Calculated properties

At the r2SCAN+D4 level, a (100) slab of orthorhombic indium(I) iodide (Cmcm, no. 63) (9.5 Å thin film) (remark: doubtful: it includes the strain energy of another functional's geometry) shows a surface energy of 0.20 J/m2.
According to PET-OMat-S (machine-learned potential), a (0001) slab of D019 Fe3Ge (P6_3/mmc, no. 194) (8.3 Å thin film) has a surface energy of 1.57 J/m2.
According to HSE06@PBE, a (010) slab of orthorhombic ordered Si0.5Ge0.5 (Pmm2, no. 25) (d_slab = 21.8 Å, hydrogen termination) has an electron affinity of 3.46 eV.
At the PET-OMAD-S (machine-learned potential) level, a neutral B vacancy in BAlAsSb (Pmm2) (32-atom cell, from the pure elements) shows a defect formation energy of -0.52 eV.